{"compound": "ordered Zr0.25Hf0.75Se2", "space_group": "R-3m, No. 166", "method": "N12", "reciprocal of the direction-averaged inverse hole effective mass [m0]": 0.259}
{"compound": "TaW3S8", "space_group": "P-6m2, No. 187", "method": "GFN1-xTB (tight binding)", "remark": "doubtful: it relaxed to a cell whose proportions differ from the given one's by over 8%; without LO-TO splitting", "maximum zone-center phonon frequency (no LO-TO splitting) [cm^-1]": 448}
{"compound": "ScNiZnAl", "space_group": "F-43m, No. 216", "method": "HSE06", "theoretical band gap [eV]": 0.00}
{"compound": "TiSn3S4Te4", "space_group": "C2, No. 5", "method": "PET-MAD-S 1.6 (machine-learned potential)", "modulus of rigidity (Hill average) [GPa]": 13.73, "Hill-averaged Young's modulus [GPa]": 36.59, "polycrystalline Poisson's ratio ν (Hill average)": 0.332, "polycrystalline longitudinal sound velocity [km/s]": 3.236, "isotropic aggregate VS [km/s]": 1.623, "Debye temperature from elastic constants [K]": 179.2}
{"compound": "CuAl2O4 spinel", "system": "-1% uniaxial strain along [111]", "method": "MACE-MPA-0 (machine-learned potential)", "E_strained − E_unstrained [meV/atom]": 0.735, "σ_uniaxial (tensile > 0) [GPa]": -2.399}
{"compound": "AgCuCdSiTe4", "space_group": "I-4, No. 82", "system": "+0.8% biaxial strain in the (001) plane", "method": "r2SCAN", "E_strained − E_unstrained [meV/atom]": 0.609, "⟨σ∥⟩ (tension positive) [GPa]": 0.419}
{"compound": "FePt6Pd", "space_group": "Pmm2, No. 25", "method": "EAM (force field)", "modulus of rigidity (Hill average) [GPa]": 61.35, "Hill-averaged Young's modulus [GPa]": 169.8, "polycrystalline Poisson's ratio ν (Hill average)": 0.384, "polycrystalline longitudinal sound velocity [km/s]": 4.141, "isotropic aggregate VS [km/s]": 1.799, "Debye temperature from elastic constants [K]": 247.6}
{"compound": "In2NbSbO8", "space_group": "P2, No. 3", "method": "HSE06", "theoretical band gap [eV]": 4.17}
{"compound": "TaNbAs2", "space_group": "Cm", "method": "PET-OMAD-S (machine-learned potential)", "modulus of rigidity (Hill average) [GPa]": 58.74, "Hill-averaged Young's modulus [GPa]": 156.6, "polycrystalline Poisson's ratio ν (Hill average)": 0.333, "polycrystalline longitudinal sound velocity [km/s]": 4.823, "isotropic aggregate VS [km/s]": 2.414, "Debye temperature from elastic constants [K]": 310.9}
{"compound": "monoclinic AlNbO4", "system": "+1.5% shear strain between [100] and [010]", "method": "r2SCAN", "remark": "doubtful", "reciprocal of the direction-averaged inverse hole effective mass [m0]": 2.951}
{"compound": "Ir2PtNi", "space_group": "Pmm2, No. 25", "method": "r2SCAN", "electronic density of states near the Fermi level (within about 0.2 eV) [states/eV per atom]": 1.127, "mean magnitude of the group velocity on the Fermi surface [10⁵ m/s]": 3.336, "relative energy vs. the I-4m2 polymorph [meV/atom]": -2.55}
{"compound": "Nb3VPt8", "space_group": "Immm, No. 71", "method": "SevenNet-l3i5 (machine-learned potential)", "volume per atom [A^3/atom]": 16.3}
{"compound": "Fe2Pd3Pt2Ni", "space_group": "Amm2, No. 38", "system": "-4.5% uniaxial strain along [010]", "method": "LDA", "total magnetic moment per atom [μB per atom]": 0.92}
{"compound": "Hg3Zn3SSe5", "space_group": "P3m1, No. 156", "system": "+1.2% biaxial strain in the (0001) plane", "method": "PBEsol", "volume per atom [A^3/atom]": 25.4}
{"compound": "La2ScAlO6", "space_group": "I4/m", "method": "HSE06+BSE", "refractive index at λ = 589 nm from the Bethe–Salpeter equation": 2.135}
{"compound": "IrMn", "space_group": "P4/mmm", "system": "+1.5% biaxial strain in the (001) plane", "method": "HSE06", "total magnetic moment per atom [μB per atom]": 0.14}